Compound  Space group  System  Theory  Calculated band gap [eV]
CoNiCl6  P-31m  +1% uniaxial strain along [0001]  r2SCAN+rVV10  0.00
Ta7Mo  I4/mmm  -  vdW-DF-C09  0.00